* Fr2CsK3Cl6 (C2/m), on the lattice of Fr2CsK3Br6: r²SCAN average nearest-neighbour interatomic distance 3.431 Å, Cl-site bond length averaged over the 6 nearest neighbours 3.509 Å
* CoPt2Al4 (R-3m), +2.4% biaxial strain in the (0001) plane, other dimensions held: r²SCAN average nearest-neighbour interatomic distance 2.557 Å, shortest center-to-vertex distance in the Co coordination polyhedron 2.570 Å, maximum first-shell bond length around cobalt 2.963 Å
* 3R-silver aluminate, (101̄0) biaxial strain, ε_∥ = +1.5%, ε_⊥ = 0: r²SCAN average nearest-neighbour interatomic distance 1.977 Å, shortest center-to-vertex distance in the Ag coordination polyhedron 2.146 Å, maximum first-shell bond length around silver 2.146 Å
* ZnGa₂GeN₄ (Pmm2), in the ZnGa₂SnN₄ lattice: r²SCAN average nearest-neighbour interatomic distance 1.924 Å, Ge-site bond length averaged over the 4 nearest neighbours 1.935 Å
* Ba2ScNbO6 (C2/m), on the lattice of Sr2ScNbO6: r²SCAN average nearest-neighbour interatomic distance 2.152 Å, Ba-site bond length averaged over the 5 nearest neighbours 2.846 Å
* KNaSrSn (F-43m), on the lattice of KNaCaSn: r²SCAN average nearest-neighbour interatomic distance 3.416 Å, Sr-site bond length averaged over the 8 nearest neighbours 3.416 Å
* pyrochlore lutetium stannate: r²SCAN average nearest-neighbour interatomic distance 2.095 Å, a-axis length 10.30 Å, Sn-site bond length averaged over the 6 nearest neighbours 2.044 Å; vs observed: a = 10.294 Å (pyrochlore)
* 211 MAX phase Ta₂AlC, (112̄0) biaxial strain, ε_∥ = -3%, ε_⊥ = 0: r²SCAN average nearest-neighbour interatomic distance 2.292 Å, shortest center-to-vertex distance in the C coordination polyhedron 2.137 Å, maximum first-shell bond length around carbon 2.154 Å
* WC-type NbN (P-6m2), +3.6% shear strain between [11-20] and [0001]: r²SCAN average nearest-neighbour interatomic distance 2.197 Å, shortest center-to-vertex distance in the N coordination polyhedron 2.197 Å, maximum first-shell bond length around nitrogen 2.266 Å
* W2Nb (Cmcm), +2.4% biaxial strain in the (100) plane, other dimensions held: r²SCAN average nearest-neighbour interatomic distance 2.773 Å, shortest center-to-vertex distance in the Nb coordination polyhedron 2.820 Å, maximum first-shell bond length around niobium 2.871 Å
* MnCdSe₂ (R3̄m), in the MnHgSe₂ lattice: GGA-PBEsol average nearest-neighbour interatomic distance 2.660 Å, Cd-site bond length averaged over the 12 nearest neighbours 3.440 Å
* Sr2AuO4 (I4/mmm), on the lattice of Sr2CuO4: r²SCAN average nearest-neighbour interatomic distance 2.072 Å, Au-site bond length averaged over the 6 nearest neighbours 1.960 Å
* LaOH (R3̄m), in the AcOH lattice: r²SCAN average nearest-neighbour interatomic distance 2.479 Å, La-site bond length averaged over the 8 nearest neighbours 2.593 Å
* Sn₅STe₄ (R3̄m), in the Pb₅STe₄ lattice: r²SCAN average nearest-neighbour interatomic distance 3.189 Å, Sn-site bond length averaged over the 6 nearest neighbours 3.212 Å
* Mo3S3Se2Te (Cm), +1.5% biaxial strain in the (001) plane, other dimensions held: r2SCAN+D3(BJ) average nearest-neighbour interatomic distance 2.472 Å, shortest center-to-vertex distance in the S coordination polyhedron 2.400 Å, maximum first-shell bond length around sulfur 2.429 Å
* Mg₂YIr₂ (I4/mmm), in the Mg₂YFe₂ lattice: r²SCAN average nearest-neighbour interatomic distance 2.673 Å, mean first-shell distance ⟨R⟩ for the Ir site 2.436 Å